With r2SCAN+rVV10, we obtain for CuZn10Mn13Te24 (C222) a largest atomic moment of 4.34 μB, a magnetisation of 0.12 T, a size of the spin polarisation at Fermi level of 100 % and a lead of parallel spins over the best other order of -50 meV per magnetic atom.
Calculations on a (11-22)-oriented Cs2Au3Br surface (P-3m1) with r2SCAN+rVV10 yield a surface energy of 0.5 J/m2.
With DFT-HSE06, we obtain for ZnBe3Te4 (P-43m) a formation energy of -0.5 eV/atom.
With DFT-r2SCAN, we obtain for Nb3W (Cmme) a bulk modulus of 200 GPa.
With r2SCAN+rVV10, we obtain for Na3Li2SrNbNiAs4 (Pm) a net magnetic moment of 0.0 μB/atom.
Calculations on Ca4MgNi3H12 (Im-3m) with DFT-r2SCAN yield a formation energy of -0.4 eV/atom.
Calculations on Tl2SrSb4Si4O20 (Pc) with r2SCAN+rVV10 yield a shear modulus of 58 GPa and a Young's modulus of 141 GPa.
Calculations on a (0 0 1)-oriented MgCo2O4 surface (P4122) with DFT-r2SCAN yield a surface energy of 1.5 J/m2.
With DFT-r2SCAN, we obtain for a (3 1 0)-oriented Ti4TaN5 surface (I4/m) a work function of 2.8 eV.
Calculations on BN (P-6m2) with DFT-r2SCAN yield an electronic permittivity of 3.72, a lowest optical vibration at Γ of 41 cm⁻¹, a highest vibration at Γ, with the longitudinal shift of 1617 cm⁻¹ and a mean frequency of the polar vibrations of 1255 cm⁻¹. Measurements on BN (zincblende, F-43m) find an electronic permittivity of 4.46 (300 K).
Calculations on a (0001)-oriented CaAgI3 surface (R-3) with DFT-r2SCAN yield a surface energy of 0.0 J/m2.
Calculations on beta-GaO(OH) with DFT-HSE06 yield a density-of-states mass of the electrons in HSE06 of 0.32 mₑ, a complexity factor of the electrons in HSE06 of 1, an electron mass in HSE06, in the lightest direction of 0.30 mₑ, an electron mass in HSE06, in the heaviest direction of 0.35 mₑ, an assured complexity factor of the electrons in HSE06 of 1 and an assured density-of-states mass of the electrons in HSE06 of 0.32 mₑ.
Calculations on NaMgBr3 (R-3) with r2SCAN+rVV10 yield a formation energy of -1.7 eV/atom.
Calculations on In2Sb(PF6)2Cl3 (P1) (gap: G0W0) with derived from HSE06, and from the Bethe-Salpeter equation (on r2SCAN's bands, from G0W0's gap), with any spin-orbit correction yield a photon energy of the first bright exciton, with its try's spin-orbit shift of 5.44 eV.
Calculations on KAu2In3 (P6/mmm) with DFT-PBEsol yield a bulk modulus of 48 GPa.
Calculations on zinc-blende GaN (F-43m) with G0W0 from r2SCAN (with r2SCAN's spin-orbit coupling added) yield a calculated least direct gap by G0W0 with spin-orbit coupling of 3.32 eV and a calculated excess of the least direct gap over the band gap by G0W0 with spin-orbit coupling of 0.00 eV.
With r2SCAN+rVV10, we obtain for the (100) surface of RbBaAsSe4 (Pnma) an ionization energy of 4.5 eV.
With DFT-r2SCAN, we obtain for RuSb3 (Im-3) a volume of 25 Å³/atom.
Calculations on a (1 1 0)-oriented YNi2InO7 surface (P4122) (no spin) with r2SCAN+U yield a work function of 5.6 eV.
With r2SCAN+U, we obtain for a (1 1 0)-oriented CrNbO4 surface (Pbcn) a surface energy of 1.4 J/m2.
With vdW-DF-cx, we obtain for TiTe5 (Cmcm) a density of 6.19 g/cm³ and a states at Fermi level of 0.232 per eV per atom.
With DFT-r2SCAN, we obtain for a (0 2 1)-oriented V3N surface (C2221) a surface energy of 3.0 J/m2.
With DFT-r2SCAN, we obtain for DyFeB4 (Cmmm) a density of 7.59 g/cm³, an energy above competing phases of -28 meV/atom and a states at Fermi level of 0.19 per eV per atom.
Calculations on TiNbVB6 (P-6m2) with DFT-r2SCAN yield a formation energy of -0.9 eV/atom.
With DFT-r2SCAN, we obtain for Ba2AgBi (Fm-3m) a formation energy of -0.8 eV/atom.
Calculations on Y4Rh3PtSbTe3 (R3m) with r2SCAN+rVV10 yield a net magnetic moment of 0.0 μB/atom.
Calculations on Hf3CO4 (Cmcm) with DFT-r2SCAN yield an electronic permittivity of 5.35, a lowest optical vibration at Γ of 86 cm⁻¹ and a highest vibration at Γ, with the longitudinal shift of 830 cm⁻¹.
Calculations on MgBe4Se5 (P21) with DFT-HSE06 yield a calculated band gap of 4.3 eV.
Calculations on VO2F (Cmcm) with r2SCAN+U (remark: without LO-TO splitting) yield a highest zone-center phonon frequency of 1139 cm-1.
With DFT-r2SCAN, we obtain for BiScS3 (P21/m) a volume of 25 Å³/atom.
Calculations on Cs4Cu2HgO4 (C2/m) with r2SCAN+U yield a net magnetic moment of 0.0 μB/atom.
With DFT-r2SCAN, we obtain for ThAsH (P63/mmc) a bulk modulus of 109 GPa.